W_Ir at the Σ3 (111)[1-10] STGB in CsCl-type IrAl, one solute per 0.62 nm² of boundary area by RPBE (remark: not checked against measurements) => ΔE_seg for the lowest-energy segregation site, bulk IrAl substitutional reference (negative = attractive) 0.38 eV